{"formula": "GaCu3La2", "sg": "Fmmm", "case": "neutral lanthanum antisite on the gallium site (La_Ga), simulation box of 36 atoms", "xc": "LDA", "density of states within about 0.4 eV of the Fermi energy [states/eV per atom]": 0.852}
{"formula": "SnTiZr2", "sg": "P4/mmm", "case": "tantalum-for-zirconium substitution (Ta_Zr), 1-in-16 replacement", "xc": "HSE06", "density of states within about 0.4 eV of the Fermi energy [states/eV per atom]": 0.887}